Calculated properties

r2SCAN-D4//rev-vdW-DF2 run on solid In(C17H32N3)(Me)2 (C17H32N3 has SMILES CCN(CC)C(=NC1CCCCC1)[N-]C1CCCCC1), molecular crystal, space group C2/c, 2 formula units per primitive cell, hypothetical packing copied from the Al analogue (remark: the same calculation in rev-vdW-DF2 missed its lab check on differences between like compounds; the real compound may be bridged, and far less volatile) finished: E_sub (no ZPE or thermal corrections) = 116.6 kJ mol⁻¹, subl. enthalpy (298 K, ΔE_static − 2RT approximation) = 111.7 kJ mol⁻¹, D4 dispersion correction to the static sublimation energy = 81.2 kJ mol⁻¹
HSE06 on r2SCAN geometries run on reduced-density amorphous InGaZnO4 (ρ = 5.24 g cm⁻³), In atom (with a share of the trapped electrons; neighbours O at 2.16, 2.19, 2.35 and 2.44 Å; nearest metal In at 2.97 Å; 4.5 Å from the defect) at interstitial H (charge -1; as a hydroxyl; nearest metals Zn at 2.5 Å, In at 2.7 Å, Zn at 2.7 Å, Ga at 3.0 Å and Zn at 3.2 Å) (remark: such values missed their lab check, which had only other elements; a learned potential made the glass; metals trap two of the electrons, and in HSE06 such forms are almost never as stable as charge +1; includes a lasting rearrangement of the glass) finished: indium-115 quadrupolar coupling C_Q = -265 MHz, EFG asymmetry parameter η = 0.70
r2SCAN meta-GGA run on amorphous InGaZnO_x (In/Ga/Zn molar ratio 2/2/1), O atom (bonded to 2 In, 1 Ga and 1 Zn; 3.46 Å from the defect) at interstitial H (charge +1; as a hydroxyl; nearest metals Ga at 2.4 Å, In at 2.5 Å, Ga at 2.5 Å, Zn at 2.6 Å and Ga at 2.9 Å) (remark: not checked against measurements; a learned potential made the glass; without the cell's charged background, about 0.2 eV higher per unit of positive charge; with the core hole its sign may differ) finished: O 1s binding energy shift in the initial-state approximation, relative to the O mean in the pristine film = 0.19 eV, O 1s BE shift (initial state only, same atom, defective minus pristine) = 0.22 eV
r2SCAN-D4/SMD//B3LYP-D4 run on hydrolytic cleavage of the Si-Si bond of SiH2F-SiH3 in liquid water (cluster model for Si), 3 further explicit waters, in pure water, associative path (remark: this method missed its lab check; in ωB97M-V/SMD it lies below a neighboring minimum, so is no barrier from that side) finished: ΔG_TS1 vs. isolated reactants (Si–O bond making plus 2 H transfers, T = 25 °C) = 48.4 kJ mol⁻¹
rev-vdW-DF2//r2SCAN+rVV10 run on amorphous Si3N4 surface with 4.3 NH2 nm⁻² and 4.3 NH nm⁻², reaction [CH2O3S]H* + RuO4 → [CH2O3S]ORuO2(OH)* at a full inhibitor layer of methanesulfonic acid (bound by MeSO3H + NH2* → CH3SO3* + NH3; 3.4 per nm²), less one molecule per cell,, 1.16 nm² cell (remark: not checked against measurements; its edge-sharing tetrahedra may be unusually reactive; one patch of a glass that a learned potential made; the slab has a lower form) finished: E(adsorbed products) − E(separated reactants) = -0.68 eV
HSE06 on r2SCAN+rVV10 geometries run on oxygen-deficient antipolar Pbca ZrO2 with cation fractions of 6.25% La and 6.25% Gd compensated by vacancies at 3.12% of the oxygen positions, stress-free, one quasi-random Zr28La2Gd2O62 cell (remark: not checked against measurements; the polar phase is strongly distorted) finished: energy difference from the polar Pca2_1 phase, E − E(Pca2_1) = 1.8 meV per formula unit
DD-PBE0 on HSE06 geometries run on Al1 N1, defect pair of substitutional oxygen on the nitrogen site and an aluminum vacancy defect (O_N–v_Al), charge 0, spin 1, about Cs symmetry, nucleus: N with 3 Al at 1.82 to 1.83 Å, 3.36 Å from the atom with the most spin finished: ¹⁴N isotropic hyperfine coupling constant = 10.0 MHz, ¹⁴N dipolar HFCC A_dip (A∥ = A_iso + 2A_dip) = 5.86 MHz, e²Qq/h (¹⁴N) = 1.43 MHz, integrated spin magnetization in the atom's Voronoi volume = 0.243 electrons
HISS run on one added water molecule (whole or as two hydroxyls) in amorphous Ga-Zn oxide (Ga:Zn = 1:5), mean over sites beside voids, Fermi level at the conduction band minimum, against water vapour (remark: a learned potential made the glass; not checked against measurements, and a related check on crystals missed; without dispersion) finished: formation energy (charge 0, as two hydroxyls) = -1.45 eV, formation energy (charge 0, as a whole molecule) = -0.66 eV